Compound  Case  Functional  Remark  Reaction energy from the separated reactants to the separated products [eV]
a-HfO2 with 6.7 F/nm²  reaction [C6H6N]H* + Ru(EtCp)2 → [C6H6N]Ru(EtCp)* + EtCpH (Ru(EtCp)2 = bis(ethylcyclopentadienyl)ruthenium) at a full inhibitor layer of aniline (bound by aniline → aniline*; 3.3 per nm²), 1.19 nm² cell  r2SCAN+rVV10  not checked against measurements; one patch of a glass that a learned potential made; the slab has a lower form  2.83